Simulation summary

Within r2SCAN, Be4GeSi2BC3N in R3m, no. 160 is found to have a calculated VBM–CBM gap of 0.44 eV.
Within LDA, V4Pd2C3 in C2/m, no. 12 is found to have a calculated VBM–CBM gap of 0.00 eV.
Within HSEsol, Ag16Al8ReB7Se32 in P-4 is found to have a calculated VBM–CBM gap of 1.39 eV.
AgBiCu23As7S32 in Cm was studied in r²SCANh, where its calculated VBM–CBM gap equals 0.36 eV.
Zn2PdO4 in Cmmm, no. 65 was studied in HSE06, where its calculated VBM–CBM gap equals 2.86 eV.
Within r²SCAN0, Ca2BN2H in I4/mmm, no. 139 is found to have a calculated VBM–CBM gap of 4.33 eV.
Within an optimally tuned hybrid with spin-orbit coupling, Pb2Ti3O8 in C2/m, no. 12 is found to have a calculated VBM–CBM gap of 2.91 eV.
high-pressure clinoenstatite (MgSiO3) was studied in HSE06, where its calculated VBM–CBM gap equals 6.66 eV. In experiments on MgSiO3 (enstatite, Pbca), the band gap is 8.8 eV (300 K, normal-incidence specular reflectance).
Within HSE06, Ba2Si2Se in C2/c, no. 15 is found to have a calculated VBM–CBM gap of 1.50 eV.
Bi4Ge5O14(CO4) in Pm, no. 6 was studied in r²SCANh, where its calculated VBM–CBM gap equals 4.42 eV.
BaZn3(NH2)3ClF4 in P1, no. 1 was studied in DD-r²SCANH with spin-orbit coupling, where its calculated VBM–CBM gap equals 6.82 eV.
Within HSEsol, Mg6Zn7InTe7Se7 in R3 is found to have a calculated VBM–CBM gap of 0.94 eV.
Within HSE06, MgNiO2 in R-3m is found to have a calculated VBM–CBM gap of 5.14 eV.
Within HSE06, ZnSiP2 in Pca21, no. 29 is found to have a calculated VBM–CBM gap of 2.18 eV. Experimentally, ZnSiP2 (chalcopyrite, I-42d) has a band gap of 2.07 eV (298 K, pseudodirect, possibly indirect).
Within HSE06, ordered Mg0.5Cd0.5SnAs2 in I-4, no. 82 is found to have a calculated VBM–CBM gap of 0.84 eV.
Sc4TeS5 in C2/m was studied in G0W0 with spin-orbit coupling, where its calculated VBM–CBM gap equals 1.55 eV.